First-principles data

At the SCAN level, NbRuSi (P-6m2) (constrained to the NbRuGe lattice) shows a D(E) averaged from about 0.2 eV below to about 0.2 eV above EF of 0.488 states/eV per atom and a Fermi-surface average of vF of 5.697 10⁵ m/s. At the DFT-HSE06 level, Be2C3 (Pnnm) (+3.6% strain along the [010] axis, no transverse cell relaxation) shows a computed lowest direct band-gap energy E_dir of 2.978 eV.